{"formula": "amorphous SiO2 with a surface OH density of 4.1 nm⁻²", "case": "etch step (*O)SiF3 + CH3F(g) → *OCH3 + SiF4(g) (CH3F breaking the last Si-O back bond; once the site has reacted with 2 HF), Si site, reactant r(Si-F) = 1.56, 1.57, 1.57 Å and r(Si-O) = 1.60 Å, rupture of the 1.60 Å bond, A_cell = 1.45 nm²", "xc": "HSE06-D3(BJ)//r2SCAN+rVV10 with a CCSD(T) cluster correction", "remark": "not checked against measurements; a better way to the gas may need less; one patch of a glass that a learned potential made; one site of one small amorphous model; the surface is metastable, as it has a lower form", "desorption energy of the gaseous product [eV]": 0.31}
{"formula": "Cl/Si(001)-(2×1) with ε∥ = −1.5%", "case": "reaction GeH4(g) + Cl* → H* + GeH3Cl(g) (exchange with a surface group; the two bonds swap partners) at a surface Si atom, surface cell area 2.29 nm²", "xc": "HSE06-D3(BJ)//r2SCAN+rVV10", "remark": "not checked against measurements; includes a rearrangement after desorption", "desorption energy of the gaseous product [eV]": -0.01}